Simulation summary

Ti2NbRu6Al3 (P-3m1, No. 164), Ta substituting for Nb, 1 in 4; r2SCAN meta-GGA; DOS within ~0.4 eV of E_F 0.687 states/eV per atom
WC-type NbN, Sn substituting for Nb, 1 in 18; DFT (PBEsol); DOS within ~0.4 eV of E_F 0.251 states/eV per atom
Ir3PtGe4 (Pm), Cu substituting for Ir (site 1 of 3), 1 in 12; r2SCAN meta-GGA; substitutional energy 0.38 eV
(11-20) LaYSeS surface (R3m, No. 160), 12.1 Å film; HSE06 hybrid DFT; calculated band gap 0.00 eV
Sr2MnTe2F2 (P-4m2, No. 115), neutral Sr on the Mn site, 28-atom cell, from the pure elements; DFT (PBEsol); E_f -1.44 eV
Ca2Pd3AgAs4 (P-4m2, No. 115); HISS; DOS within ~0.4 eV of E_F 0.280 states/eV per atom
LiO2 (Pa-3), (001) surface, 9.6 Å film; DFT (PBEsol); E_vac − E_VBM 4.56 eV
Co2BiO6 (P-31m, No. 162); HSE06 hybrid DFT; total magnetic moment per atom 0.11 Bohr magnetons per atom
(110) ZrO2 surface (C2/m, No. 12), 9.0 Å film; SevenNet-0+D3(BJ) (machine-learned potential); γ_surf 0.89 J m-2 [experiment: ZrO2 (amorphous): mean surface energy 0.7 J/m² (surface enthalpy, derived from experimental data)]
(100) Cs2ZnSnTe4 surface (I-42m, No. 121), 13.5 Å film; HSE12s+SOC; calculated min. direct gap 1.724 eV
HfCoNiSi3 (R3m, No. 160), Au substituting for Ni, 1 in 4; DFT (PBEsol); DOS within ~0.4 eV of E_F 0.445 states/eV per atom
MnCo2Al, (110) thin film, about 10 Å thick, with Sn for the outermost Al; DFT-LDA; DOS within ~0.2 eV of E_F 0.862 states/eV per atom; spin polarisation in the vicinity of the Fermi level 21.51 %; largest local magnetic moment (spin contribution) 3.209 Bohr magnetons
BaTa2O6 (P4/mmm, No. 123), neutral Ta-site vacancy, 36-atom cell; optB88-vdW (remark: doubtful); total spin magnetic moment of the cell 0.124 Bohr magnetons; largest local magnetic moment (spin contribution) 0.019 Bohr magnetons
Co2NiCu2 (I4mm); HISS (remark: doubtful: the cells may be in different spin or electronic states, so their differences needn't come from the stated change); DOS within ~0.2 eV of E_F 0.259 states/eV per atom; spin polarisation in the vicinity of the Fermi level -24.98 %; largest local magnetic moment (spin contribution) 2.201 Bohr magnetons
Zr2RhCo (Cmcm, No. 63); HSE06 hybrid DFT; calculated band gap 0.00 eV
Sc5Pd4Al, (101) thin film, about 10 Å thick ({510} on the underlying cubic axes); HSE06 hybrid DFT; workfunction 3.71 eV
HfSn4SSe9, Al substituting for Sn (site 2 of 4) in a sheet, 12.5% Al; HSE06 hybrid DFT (remark: doubtful); workfunction 6.44 eV
Sb2AsS2 (C2/m, No. 12), Sn substituting for As, 1 in 6; r²SCAN+D3(BJ); a-axis lattice constant 10.95 Å; cell parameter along the b axis 3.985 Å; lattice constant c 12.38 Å; ⟨d_NN⟩ (dopant site, 3-fold coordination) 2.782 Å; change in average atomic volume 1.214 %
Ca8Mg2Rh, (001) thin film, about 13 Å thick (on the ordered crystal's own axes), with Sr for the outermost Ca; HSE06 hybrid DFT; calculated band gap 0.00 eV
AuAg (P-3m1), neutral Au vacancy, 36-atom cell; DFT (PBEsol) (remark: doubtful); DOS within ~0.4 eV of E_F 0.329 states/eV per atom
(11-20) TaVMoC2 surface (R3m, No. 160), 9.1 Å film; r²SCAN+SOC; γ_surf 3.18 J m-2
perovskite LaTiO3 (Pnma, No. 62); optPBE-vdW (remark: doubtful: it includes the strain energy of another functional's geometry); formation energy -3.49 eV per atom
Zr3Ni (Cmcm), (100) surface, 8.0 Å film; r2SCAN meta-GGA; average distance from each atom to its closest neighbor 2.584 Å; distance between the top and bottom atomic planes of the slab 6.396 Å; separation of the closest pair of atoms 2.465 Å
CoPdAu2In (P3m1), Hg substituting for In, 1 in 6; DFT (PBEsol); DOS within ~0.4 eV of E_F 0.948 states/eV per atom; total spin magnetic moment of the cell 0.059 Bohr magnetons; largest local magnetic moment (spin contribution) 1.890 Bohr magnetons